SrHOI (010) [Pnma], 4.2 Å thick layer | HSE06 | valence band maximum below the vacuum level: 6.7 eV